DFT results

A Mn_{B} center in hexagonal BN was studied in DD-RSH-CAM, where its shortest Mn–N bond length, q = -2 equals 1.97 Å and its Mn dopant offset from the lattice site at q = -2 equals 1.13 Å. A Mn_{Si} center in alpha-N4Si3 (Wyckoff 6c, CN = 4 (N), d_avg = 1.74 Å) was studied in DFT-r2SCAN, where its shortest Mn–N bond length, q = -2 equals 1.96 Å and its Mn dopant offset from the lattice site at q = -2 equals 0.12 Å. A Mn_{i} center in wurtzite AlN was studied in DD-RSH-CAM, where its shortest Mn–N bond length, q = +4 equals 1.98 Å, its shortest Mn–N bond length, q = +3 equals 1.93 Å, its shortest Mn–N bond length, q = +2 equals 2.03 Å, its shortest Mn–N bond length, q = +1 equals 2.05 Å, its shortest Mn–N bond length, q = 0 equals 2.07 Å and its shortest Mn–N bond length, q = -2 equals 1.93 Å. Within DFT-HSE06, a Mn_{Ga} center in wurtzite GaN in P63mc, hexagonal is found to have a shortest Mn–N bond length, q = -1 of 2.06 Å and a Mn dopant offset from the lattice site at q = -1 of 0.01 Å.